First-principles data

With HSE06 with spin-orbit coupling, we obtain for Pb2BiAsF4 (P3m1) a linear coefficient of the conduction edge's spin splitting in HSE06 of 2.35 eV Å, an overall share of the conduction edge's spins on one axis in HSE06 of 50 %, an excess of the least direct gap over the band gap with spin-orbit coupling in HSE06 of 0.00 eV, an overall share of the valence edge's spins on one axis in HSE06 of 50 %, a valley splitting of the valence edge in HSE06 of 0.000 meV and a share of Rashba's pattern in the conduction edge's spins in HSE06 of 100 %.

Calculations on Hg3O2 (R32) with HSE06 with spin-orbit coupling yield a linear coefficient of the conduction edge's spin splitting in HSE06 of 0.24 eV Å, an overall share of the conduction edge's spins on one axis in HSE06 of 37 %, an excess of the least direct gap over the band gap with spin-orbit coupling in HSE06 of 0.16 eV, an overall share of the valence edge's spins on one axis in HSE06 of 66 %, a valley splitting of the valence edge in HSE06 of 0.000 meV and a share of Rashba's pattern in the conduction edge's spins in HSE06 of 2 %.

With HSE06 with spin-orbit coupling, we obtain for the cesium lead fluoride CsPbF3 (P4mm) a linear coefficient of the conduction edge's spin splitting in HSE06 of 1.40 eV Å, an overall share of the conduction edge's spins on one axis in HSE06 of 50 %, an excess of the least direct gap over the band gap with spin-orbit coupling in HSE06 of 0.01 eV, an overall share of the valence edge's spins on one axis in HSE06 of 50 %, a valley splitting of the valence edge in HSE06 of 0.000 meV and a share of Rashba's pattern in the conduction edge's spins in HSE06 of 100 %.